We ran DFT-HSE06 on interstitial hydrogen close to the interface of Al2O3 with the (0001) face of 4H-SiC (4.6 Å into the amorphous Al2O3 from interface 2, the C face, (000-1), of 4H-SiC against Al2O3, bonded to 1 O at charge +1, bonded to 1 O at charge -1, Fermi level at the VBM of 4H-SiC, against H2 molecules) (remark: one site in one model; includes a wider rearrangement of the stack; involves a charge that breaks a bond of the interface's own; the H stays a proton, with its electrons on the stack's own atoms; its depth differs with its charge; not checked against measurements) and found that its formation energy (charge -1) is 0.74 eV.
When a shorted capacitor of wurtzite Al0.67Sc0.33N (0001) on Mo(110) and under Ti-ended TiN(111) (8 cation planes thick, ordered alloy with zigzag chains of the rarer cation, bcc Mo and rock-salt TiN strained to fit the film, abrupt single-domain model, polarized away from the top interface) is calculated with HSE06 band edges on the r2SCAN+rVV10 line-up (remark: this method missed its lab check; the top electrode is strained by up to 5.6%), the electron barrier (interface that the polarization points away from) is 1.02 eV, the electron barrier (interface that the polarization points toward) is 1.79 eV, the hole barrier (interface that the polarization points away from) is 3.26 eV and the hole barrier (interface that the polarization points toward) is 2.49 eV.
We ran DFT-HSE06 on a complex of a Hf-for-Al substitution and a Mg-for-Al substitution in θ-alumina (space group C2/m) (charge -1, spin 1/2, on the Al site with 6 O at a mean 1.93 Å and the Al site with 6 O at a mean 1.93 Å, about C1 symmetry, nucleus: Al with 4 O at 1.75 to 1.79 Å, 3.0 Å from the atom with the most spin) and found that its quadrupole coupling eQVzz/h of ²⁷Al is -5.34 MHz, its field-gradient asymmetry η is 0.81, its net spin on the atom (in its Voronoi cell) is 0.095 electrons, its net s spin on the atom (in its PAW sphere) is 0.002 electrons, its net p spin on the atom (in its PAW sphere) is 0.010 electrons and its net d spin on the atom (in its PAW sphere) is 0.011 electrons.
When gaseous Ru(MeCp)(NH2) (name: amido(methylcyclopentadienyl)ruthenium) is calculated with binary-encounter-Bethe (BEB) theory on G0W0 levels//ωB97X-D3(BJ) (remark: not checked against measurements), the total electron-impact ionization cross section at 50 eV is 25.2 Å², the total electron-impact ionization cross section at 70 eV is 26.2 Å², the total electron-impact ionization cross section at 100 eV is 25.3 Å², the total electron-impact ionization cross section at 200 eV is 20.0 Å², the total electron-impact ionization cross section at 500 eV is 11.7 Å² and the total electron-impact ionization cross section at 1000 eV is 7.08 Å².
We ran rev-vdW-DF2 on the reaction NH3* + F* → NH2* + HF* on Ru(0001) precovered with 13.8 O per nm² (A = 1.02 nm²) (remark: the layer rearranges into a higher form than its reference, and a lower one may exist) and found that its N-H distance in the transition state (breaking bond) is 1.30 Å, its H-F distance in the transition state (forming bond) is 1.12 Å, its magnitude of the transition state's imaginary frequency (rigid slab) is 258 cm-1, its net Bader charge on the adsorbate in the transition state is -0.34 e and its zero-point correction to the forward barrier is -0.14 eV.
When the band of the umbrella of CH3 bonded to Al (one mode per cell) at the reacting site after the step AlMe3 → AlMe2* + Me* on adsorbate-free Mo(110) (simulation cell of 1.1 nm²) is calculated with rev-vdW-DF2 (remark: not checked against measurements; the product may have lower forms), the infrared intensity (per cell, field normal to the surface) is 2.0 km/mol.
We ran r2SCAN+rVV10 on the band of the O-H stretch of weakly hydrogen-bonded OH bonded to Si (3 modes per cell) at the reacting site before the step O-H* + HfCl4 → O-HfCl3* + HCl on α-quartz SiO2(10-10) (7.6 vicinal silanols nm⁻²) (simulation cell of 1.3 nm²) and found that its mean length of the stretching bonds is 0.971 Å, its Cartesian force constant between the bond's two atoms (along the bond) is 45.7 eV/Å² and its hydrogen-bond length from H to O is 2.21 Å.
We ran DFT-HSE06 on Si on Ga's site near the interface of Al2O3 on GaN(0001) (3.5 Å into the GaN from interface 1, the Ga face, (0001), of GaN against Al2O3) (remark: one site in one model; shallow levels aren't counted) and found that its stable charge across the gap of GaN is 1 e.
We ran DFT-r2SCAN on diffusion of interstitial C in hexagonal VSi2 (vanadium disilicide) (space group P6_222) (remark: not checked against measurements; reaching this path from the most stable site may cost more) and found that its migration barrier for diffusion in three dimensions (without zero-point energy) is 1.44 eV and its migration barrier for diffusion in three dimensions (with zero-point energy) is 1.42 eV.
When the band of the rock of NH2 bonded to Si (the higher in wavenumber of 2 such; 4 modes per cell) at the reacting site after the step N-MoF5* + N2H4 → N-MoF4(NHNH2)* + HF (earlier: MoF6 binds at N-H and loses F as HF; one surface proton had also moved) on (0001)-oriented β-Si3N4 with 6.0 NH2 and 6.0 NH surface species per nm² (simulation cell of 1.5 nm²) is calculated with r2SCAN+rVV10 (remark: not checked against measurements; the product may have lower forms), the infrared intensity (per cell, field normal to the surface) is 27 km/mol.
We ran binary-encounter-Bethe (BEB) theory on Hartree-Fock orbitals with an ωB97M-V threshold on gaseous Rh(C2H4) (name: (ethylene)rhodium) (remark: not checked against measurements) and found that its total electron-impact ionization cross section at 8 eV is 0.0657 Å² and its total electron-impact ionization cross section at 10 eV is 0.675 Å².
When the reaction Hf-O + H2 → Hf-H + H-O of one molecule with one Hf-O bond in amorphous Hf2Si2O5N2 network (at one 2.11 Å bond picked for a low product, with the attacked Hf bonded to 4 O and 2 N, and the leaving O to 3 Hf at angles of 91° and 122° to the bond) is calculated with r2SCAN+rVV10 (remark: barely checked against measurements; a learned potential made the glass; probably about 0.2 eV too low, to judge by coupled cluster on molecules; the search is unsure in glasses with a metal), the transition-state energy (relative to the free gas and the empty glass) is 1.34 eV and the activation barrier (from the molecule's lowest state beside the bond) is 0.51 eV.